Calculated properties

Compound	Space group	System	Method	Remark	Result
Al1 Au1 Sc1	P-62m	-	DFT-LDA	-	DOS near EF (about ±0.2 eV) 0.347 states/eV per atom
D019 MoIr3	-	-	HSE06 hybrid DFT	-	DOS near EF (about ±0.2 eV) 0.472 states/eV per atom
As3 Ge1 Zr2	P-4m2	-	SG4	-	DOS near EF (about ±0.2 eV) 0.321 states/eV per atom
barium hexafluoroiridate(IV) (BaIrF6)	R-3m	+1.5% [11-20] uniaxial strain	GGA-PBEsol	-	DOS near EF (about ±0.2 eV) 0.930 states/eV per atom; spin polarization near the Fermi level -97.87 %; largest on-site spin moment 0.687 μ_B; E_strained − E_unstrained 0.552 meV per atom; stress along the uniaxial loading direction (positive for tension) 0.811 GPa
Cu3 Fe1 Ni3	R3m	-	r2SCAN meta-GGA	-	DOS near EF (about ±0.2 eV) 0.822 states/eV per atom; spin polarization near the Fermi level -64.36 %; largest on-site spin moment 2.781 μ_B
Hg2 Pb1 Te3	P-3m1	-	HSE06 hybrid DFT	-	DOS near EF (about ±0.2 eV) 0.220 states/eV per atom
P1 Pb1 Pt5	P4/mmm	(110)-plane biaxial strain: -1.2%	HSEsol+SOC	-	DOS near EF (about ±0.2 eV) 0.300 states/eV per atom
Cd1 Ta1	Cmme	-	OFR2	-	DOS near EF (about ±0.2 eV) 0.480 states/eV per atom; average band velocity magnitude at EF 5.173 10⁵ m/s
NiTlTe	C2/m	on the lattice of NiTlSe	HSE06 hybrid DFT	doubtful: it relaxed to a cell whose proportions differ from the given one's by over 8%	DOS near EF (about ±0.2 eV) 0.177 states/eV per atom
Pt1 Te5	Cmmm	-	AM05	-	DOS near EF (about ±0.2 eV) 0.328 states/eV per atom
Ge4 Ni3 Y2 Zn1	P-4m2	under 12 GPa pressure	HSE06 hybrid DFT	-	DOS near EF (about ±0.2 eV) 0.244 states/eV per atom
Ca6 Cd2 N1	Fm-3m	(111)-plane biaxial strain: -1%	PBEsol+D3(BJ)	-	DOS near EF (about ±0.2 eV) 0.837 states/eV per atom
Hf1 Mo1 Si4 Ti4	P4/m	under uniaxial strain of +2.4% in the [110] direction, other dimensions fixed	OFR2	-	DOS near EF (about ±0.2 eV) 0.477 states/eV per atom
Co1 Cu1 Sr1 Zn1	R3m	-	DFT-LDA	-	DOS near EF (about ±0.2 eV) 0.871 states/eV per atom; average band velocity magnitude at EF 2.629 10⁵ m/s; spin polarization near the Fermi level -25.61 %; largest on-site spin moment 0.472 μ_B
α-TiAu	-	-	SCAN	-	DOS near EF (about ±0.2 eV) 0.506 states/eV per atom; average band velocity magnitude at EF 4.169 10⁵ m/s
silver(II) fluoride (AgF2)	Immm	-	GGA-PBEsol	-	DOS near EF (about ±0.2 eV) 0.597 states/eV per atom; average band velocity magnitude at EF 1.925 10⁵ m/s
C2 N1 Ti3	Immm	-	revTPSS	-	DOS near EF (about ±0.2 eV) 0.261 states/eV per atom
3R-tantalum diselenide	-	under 4 GPa pressure	rVV10	-	DOS near EF (about ±0.2 eV) 0.816 states/eV per atom; average band velocity magnitude at EF 2.730 10⁵ m/s
K1 Ni2 Se2	I4/mmm	lattice fixed to that of KNi2S2	HSE06 hybrid DFT	doubtful: it relaxed to a cell whose proportions differ from the given one's by over 8%	DOS near EF (about ±0.2 eV) 0.638 states/eV per atom
Ir1 Pt5	C2/m	under 16 GPa pressure	r²SCAN+SOC	-	DOS near EF (about ±0.2 eV) 1.328 states/eV per atom
Ge1 Si1 Ti1	Amm2	(010)-plane biaxial strain: +1.5%	DFT-LDA	-	DOS near EF (about ±0.2 eV) 0.289 states/eV per atom
Pd3 S1	Cmcm	-1.5% [100] uniaxial strain	HSE06 hybrid DFT	-	DOS near EF (about ±0.2 eV) 0.183 states/eV per atom; E_strained − E_unstrained 1.447 meV per atom; stress along the uniaxial loading direction (positive for tension) -2.002 GPa
Co4ZnIn3	P4/mmm	-	DFT-LDA	-	DOS near EF (about ±0.2 eV) 0.677 states/eV per atom
NdAlSi2	P-3m1	-	DFT-LDA	-	DOS near EF (about ±0.2 eV) 3.155 states/eV per atom; spin polarization near the Fermi level 90.44 %; largest on-site spin moment 3.223 μ_B